According to r²SCAN+rVV10, XeF2 adsorbed on Si0.5Ge0.5(100), with OH on each dimer's Si and H on its Ge, on alternate sides of the row (coverage 0.82 per nm², intact) (remark: not checked against measurements; one random arrangement of the alloy; at best metastable, as a reacted form is lower in r2SCAN+rVV10) has an adsorption energy (negative if bound) of -0.44 eV.

According to r²SCAN+rVV10//rev-vdW-DF2, HCHO adsorbed on Mo(321) (remark: the same calculation in rev-vdW-DF2 missed its lab check) has an adsorption energy (negative if bound) of -2.84 eV and a formation energy (against CH4(g), H2O(g) and H2(g)) of -0.23 eV.

At the vdW-DF2 level, SiHMe3 adsorbed on Ir(111), with a quarter layer of O in fcc hollows (2×2) (intact molecule, surface coverage 0.98 nm^-2) (remark: not checked against measurements; at best metastable, as a reacted form is lower in r2SCAN+rVV10) shows an adsorption energy (negative if bound) of -0.95 eV.

At the RPA+rSE@PBEsol//r²SCAN+rVV10 level, HCl precursor or reactant on an unpassivated β-Si3N4(10-10) surface (intact molecule, surface coverage 0.76 nm^-2) (remark: not checked against measurements; at best metastable, as a reacted form is lower in r2SCAN+rVV10) shows an adsorption energy (negative if bound) of -0.57 eV.

According to RPBE//rev-vdW-DF2, adsorbed CH3NH2 on Si–Ti-terminated C54-TiSi2(131) (lattice constants ordered a < b < c) (remark: the same calculation in rev-vdW-DF2 missed its lab check) has an adsorption energy (negative if bound) of -1.05 eV and a formation energy (against CH4(g), NH3(g) and H2(g)) of 0.11 eV.

According to ωB97M-V//r²SCAN+rVV10, atomic H adsorbed on Si(100)-(2×1), with one H on each dimer atom (coverage 0.85 per nm²) (remark: not checked against measurements; a bond of the surface opens) has an adsorption energy (negative if bound) of -1.25 eV and an adsorption energy (against half a free H2 molecule) of 1.10 eV.

At the RPBE-D3//r²SCAN+rVV10 level, ZrCl4 adsorbate on a dried a-SiO2 slab with strained, exposed Si and 1.4 free OH groups/nm² (intact molecule, surface coverage 0.69 nm^-2) (remark: the same calculation in r2SCAN+rVV10 missed its lab check; one small patch, and a learned potential made the glass; the surface is metastable, as it has a lower form; at best metastable, as a reacted form is lower in r2SCAN+rVV10) shows an adsorption energy (negative if bound) of -0.82 eV.

According to r²SCAN+rVV10, HCHO adsorbed on hydroxylated α-Al2O3(0001), with 15.3 bridging OH per nm² (coverage 0.73 per nm², intact) (remark: not checked against measurements) has an adsorption energy (negative if bound) of -0.52 eV.

At the r²SCAN+rVV10//rev-vdW-DF2 level, C2H6 adsorbed on Ru(0001) (remark: the same calculation in rev-vdW-DF2 missed its lab check) shows an adsorption energy (negative if bound) of -0.38 eV and a formation energy (against CH4(g) and H2(g)) of 0.43 eV.

According to vdW-DF2, HfCp2Cl2 adsorbed on TiN(111), with a full layer of NH in the places of the next N (intact molecule, surface coverage 1.08 nm^-2) (remark: not checked against measurements; an idealized termination) has an adsorption energy (negative if bound) of -0.71 eV.

According to RPA+rSE@PBEsol//r²SCAN+rVV10, RuO4 adsorbed on hydroxylated monoclinic HfO2(-111), with 2.3 terminal OH, 2.3 bridging OH and 2.3 H2O per nm² (coverage 0.76 per nm², intact) (remark: not checked against measurements; probably bound too strongly, as single excitations are large; a bond of the surface opens) has an adsorption energy (negative if bound) of -1.23 eV.

At the r²SCAN+rVV10 level, MeOH adsorbed on fluorinated rutile TiO2(110), with 5.2 terminal F and 5.2 bridging F per nm² (coverage 0.87 per nm², intact) (remark: not checked against measurements; depends on the slab's thickness; the surface is metastable, as it has a lower form) shows an adsorption energy (negative if bound) of -0.60 eV.